Calculated properties

Task: estimate the r2SCAN+rVV10 result for MnPSe₃ (R3̄, #148) (at 300 K).
Answer: lattice thermal conductivity within one 100 nm grain (a) 2.9 W/(m K), lattice thermal conductivity within one 100 nm grain (b) 2.9 W/(m K) and lattice thermal conductivity within one 100 nm grain (c) 0.53 W/(m K)

Q: What does r2SCAN+U give for MnO₃Zn (R3̄, #148) (at 600 K)?
A: The lattice thermal conductivity within one 100 nm grain (a) is 4.2 W/(m K), the lattice thermal conductivity within one 100 nm grain (b) is 4.2 W/(m K) and the lattice thermal conductivity within one 100 nm grain (c) is 2.7 W/(m K).

Q: What does r2SCAN+rVV10 give for Ba₂OTe (P4/nmm, #129) (at 600 K)?
A: The lattice thermal conductivity within one 100 nm grain (a) is 1.5 W/(m K), the lattice thermal conductivity within one 100 nm grain (b) is 1.5 W/(m K) and the lattice thermal conductivity within one 100 nm grain (c) is 0.70 W/(m K).

Task: estimate the r2SCAN+U result for NiO₃Pt (R3̄, #148) (at 600 K).
Answer: lattice thermal conductivity within one 100 nm grain (a) 8.2 W/(m K), lattice thermal conductivity within one 100 nm grain (b) 8.2 W/(m K) and lattice thermal conductivity within one 100 nm grain (c) 5.2 W/(m K)

Q: What does r2SCAN meta-GGA give for B₃O₉ScSr₃ (R3̄, #148) (at 600 K)?
A: The lattice thermal conductivity within one 100 nm grain (a) is 1.1 W/(m K), the lattice thermal conductivity within one 100 nm grain (b) is 1.1 W/(m K) and the lattice thermal conductivity within one 100 nm grain (c) is 1.4 W/(m K).

Q: What does r2SCAN+rVV10 give for Se₃Ta (P2₁/m, #11) (at 300 K) (remark: metallic, and in good metals electrons carry most of the heat; the lattice part leaves out scattering by electrons, so may be too high)?
A: The lattice thermal conductivity within one 100 nm grain (a) is 0.47 W/(m K), the lattice thermal conductivity within one 100 nm grain (b) is 5.7 W/(m K) and the lattice thermal conductivity within one 100 nm grain (c) is 0.91 W/(m K).

Task: estimate the r2SCAN meta-GGA result for Al₂S₄Sr (Fddd, #70) (at 600 K).
Answer: lattice thermal conductivity within one 100 nm grain (a) 1.7 W/(m K), lattice thermal conductivity within one 100 nm grain (b) 1.5 W/(m K) and lattice thermal conductivity within one 100 nm grain (c) 0.76 W/(m K)

Q: What does r2SCAN+rVV10 give for ordered Ba₀.₅Ca₀.₅As (P6̄m2, #187) (at 600 K)?
A: The lattice thermal conductivity within one 100 nm grain (a) is 1.6 W/(m K), the lattice thermal conductivity within one 100 nm grain (b) is 1.6 W/(m K) and the lattice thermal conductivity within one 100 nm grain (c) is 1.7 W/(m K).

Task: estimate the r2SCAN meta-GGA result for CaMg₃O₁₂Si₄ (C2, #5) (at 600 K).
Answer: lattice thermal conductivity within one 100 nm grain (a) 2.5 W/(m K), lattice thermal conductivity within one 100 nm grain (b) 2.1 W/(m K) and lattice thermal conductivity within one 100 nm grain (c) 4.5 W/(m K)

Task: estimate the r2SCAN meta-GGA result for Cu₂FeGeS₄ (I4̄2m, #121) (at 300 K).
Answer: lattice thermal conductivity within one 100 nm grain (a) 4.1 W/(m K), lattice thermal conductivity within one 100 nm grain (b) 4.1 W/(m K) and lattice thermal conductivity within one 100 nm grain (c) 3.6 W/(m K)

Task: estimate the r2SCAN meta-GGA result for FeRh2Se4 (C2/m) (at 600 K).
Answer: lattice thermal conductivity within one 100 nm grain (a) 0.81 W/(m K), lattice thermal conductivity within one 100 nm grain (b) 1.8 W/(m K) and lattice thermal conductivity within one 100 nm grain (c) 1.5 W/(m K)

Task: estimate the r2SCAN+rVV10 result for CeKSe₄ (P4/nbm, #125) (at 300 K).
Answer: lattice thermal conductivity within one 100 nm grain (a) 2.0 W/(m K), lattice thermal conductivity within one 100 nm grain (b) 2.0 W/(m K) and lattice thermal conductivity within one 100 nm grain (c) 0.63 W/(m K)